ordered Ba0.75Sr0.25HfO3 (space group I4/mmm, no. 139) was studied in r2SCAN, where its bulk modulus equals 164 GPa. Li8Th3ZrTe12 (space group P2, no. 3) was studied in r2SCAN, where its bulk modulus equals 28 GPa. Within r2SCAN, RbCa2Mo2ReO12 (space group C2/c, no. 15) is found to have a bulk modulus of 53 GPa. LaPaO4 (space group R-3m) was studied in PBEsol, where its bulk modulus equals 190 GPa. Ni5Ga2Al (space group Cmmm, no. 65) was studied in r2SCAN, where its bulk modulus equals 189 GPa. CrGaB (space group Cmcm) was studied in r2SCAN, where its bulk modulus equals 175 GPa. Within r2SCAN, BiCuS (space group Pnma, no. 62) is found to have a bulk modulus of 51 GPa. Ca2Mg6ZnN6 (space group P63/mmc, no. 194) was studied in r2SCAN, where its bulk modulus equals 109 GPa. LiCuGaAlS4 (space group P2221, no. 17) was studied in r2SCAN+rVV10, where its bulk modulus equals 70 GPa. Within r2SCAN+rVV10, ThSi (space group Fm-3m) is found to have a bulk modulus of 92 GPa. Within r2SCAN, CsTi3W6Si18N36 (space group P-6m2, no. 187) is found to have a bulk modulus of 73 GPa. La3RuSbSiO2Cl (space group P4/nmm, no. 129) was studied in r2SCAN+rVV10, where its bulk modulus equals 83 GPa. Within r2SCAN, Hf4C3N (space group R-3m, no. 166) is found to have a bulk modulus of 252 GPa. Within PBEsol, LaAc2GaN3 (space group P21, no. 4) is found to have a bulk modulus of 103 GPa. LuPaO4 (space group R-3m, no. 166) was studied in r2SCAN, where its bulk modulus equals 207 GPa. Li3FeO4 (space group I-43m, no. 217) was studied in r2SCAN+U, where its bulk modulus equals 97 GPa. Within r2SCAN, KLiGeAs2 (space group I-4m2, no. 119) is found to have a bulk modulus of 33 GPa. As measured, WS2 (P63/mmc) has a bulk modulus of 61 GPa. Within r2SCAN+D4, 2H-WS2 (space group P63/mmc) is found to have a bulk modulus of 58 GPa. Ti8Nb3SbO26 (space group P2/m, no. 10) was studied in r2SCAN+U, where its bulk modulus equals 178 GPa. Within r2SCAN+rVV10, Ca3SnTe4 (space group I4/mmm) is found to have a bulk modulus of 43 GPa. Zn3TeI4 (space group I-4m2, no. 119) was studied in r2SCAN+rVV10, where its bulk modulus equals 19 GPa. Sc5GeTe4 (space group I4/m, no. 87) was studied in r2SCAN+rVV10, where its bulk modulus equals 69 GPa. δ-Pd2Al3 was studied in r2SCAN+rVV10, where its bulk modulus equals 144 GPa. Within r2SCAN, Hf5Ir2Cu3AlSn4 (space group C2, no. 5) is found to have a bulk modulus of 131 GPa.